DFT results

Hf on Mo's site in a stack of monoclinic HfO2(010) between Mo(110) electrodes with 5.6 more O per nm², interface 1, first electrode layer from the oxide, 9 molybdenum and 2 oxygen neighbours, N = 9.4×10¹³ cm⁻²
functional: DFT (PBEsol)
remark: one site in one model
net atomic charge of Hf from Bader analysis: 1.53 e